Computed values

According to r2SCAN meta-GGA, a Ga atom (bonded to 4 O; 3.97 Å from the defect) at an O vacancy (charge 0; the missing O was bonded to 1 Ga and 3 Zn; nearest metals Ga at 1.6 Å, Zn at 1.7 Å, Zn at 2.5 Å, Zn at 2.6 Å and Zn at 3.7 Å) in amorphous InGaZnO4 of low density (5.24 g/cm³) (remark: not checked against measurements; a learned potential made the glass; with the core hole its sign may differ) has an initial-state Ga 1s core-level shift (CLS) from the mean Ga binding energy in the defect-free film of -0.03 eV and a change in the atom's initial-state Ga 1s binding energy on introducing the defect of 0.02 eV.
According to r2SCAN meta-GGA, titanium at the Σ13 (31-40)[0001] symmetric tilt boundary of hexagonal close-packed Ru (replacing ruthenium 0.9 Å from the grain-boundary plane, one solute atom for every 0.83 nm²) (remark: this method missed its lab check) has a segregation energy relative to a substitutional site in bulk Ru (negative = favorable segregation) of -0.47 eV.